Formula; Case; Theory; Remark; Result
amorphous ternary oxide containing gallium and zinc in a mole ratio of 1 to 1; "O atom (bonded to 2 Ga and 1 Zn; 3.44 Å from the defect) at interstitial H (charge -1; as a hydroxyl; nearest metals Zn at 2.2 Å, Zn at 2.5 Å, Ga at 2.7 Å, Ga at 2.8 Å and Ga at 3.0 Å)"; HSE06 on r2SCAN geometries; "such values missed their lab check; a learned potential made the glass; metals trap two of the electrons; the sign means little, as η is near 1"; electric quadrupole coupling constant C_Q of the O-17 nucleus -4.40 MHz
amorphous ternary oxide containing indium and zinc in a mole ratio of 2 to 1; "O atom (bonded to 3 In and 1 Zn; 2.47 Å from the defect) at an O vacancy with one H 3.3 Å away (charge -1; as H on metal; the missing O was bonded to 3 In and 1 Zn; the metals nearest to the vacant site are In at 1.8 Å, In at 1.9 Å, In at 2.0 Å, In at 3.4 Å and In at 3.5 Å)"; r2SCAN; "such values missed their lab check; a learned potential made the glass; metals trap two of the electrons, and in HSE06 such forms are almost never as stable as charge +1"; "electric quadrupole coupling constant C_Q of the O-17 nucleus 3.50 MHz; asymmetry parameter of the nuclear quadrupole interaction 0.77"